{"compound": "cuprite Cu2O", "system": "biaxial ε∥ = -1.5%, (001) plane", "method": "WC", "hole conductivity effective mass (directional harmonic mean) [m_e]": 0.375, "energy relative to the unstrained structure [meV/atom]": 0.953, "direction-averaged in-plane stress σip (positive for tension) [GPa]": -0.612, "lab value": "unstrained Cu2O (Pn-3m): hole mass = 0.56 m_e"}
{"compound": "Ruddlesden-Popper Ba2SnO4", "space_group": "I4/mmm", "system": "+1.6% uniaxial strain along [001], other dimensions held", "method": "GLLB-SC", "hole conductivity effective mass (directional harmonic mean) [m_e]": 1.960}
{"compound": "CsAuBr3", "space_group": "I4/mmm", "system": "cell parameters taken from CsAuI3", "method": "revPBE+D3(BJ)", "hole conductivity effective mass (directional harmonic mean) [m_e]": 0.467}
{"compound": "YCuO2", "space_group": "R-3m", "system": "cell parameters taken from LaCuO2", "method": "DFT (PBEsol)", "hole conductivity effective mass (directional harmonic mean) [m_e]": 1.660}
{"compound": "zinc-blende ZnSe", "space_group": "F-43m", "method": "AM05", "hole conductivity effective mass (directional harmonic mean) [m_e]": 0.235, "lab value": "hole mass = 0.6 m_e (zincblende, 300 K)"}
{"compound": "CuAu-ordered GaAlN2", "method": "DFT (PBEsol)", "hole conductivity effective mass (directional harmonic mean) [m_e]": 0.511, "VRH shear modulus G [GPa]": 112.1, "modulus of elasticity (Hill average) [GPa]": 282.2, "second-order elastic constant C11 [GPa]": 383.6, "second-order elastic constant C12 [GPa]": 51.50}
{"compound": "wurtzite ZnO", "space_group": "P63mc", "system": "at 2.5 GPa", "method": "DFT (r2SCAN)", "hole conductivity effective mass (directional harmonic mean) [m_e]": 0.562, "lab value": "ZnO (wurtzite, P63mc) at ambient pressure: hole mass = 0.58 m_e"}
{"compound": "Cu3AlIn2O6", "space_group": "C2/m", "method": "revPBE+D3", "remark": "doubtful", "hole conductivity effective mass (directional harmonic mean) [m_e]": 5.115}